First-principles data

When Ga substituting for Si in Sr5Ge2Si (I4/mcm) (1 in 4) is calculated with DFT-HSE06 (remark: doubtful: it includes the strain energy of another functional's geometry), the substitution energy is 0.4 eV.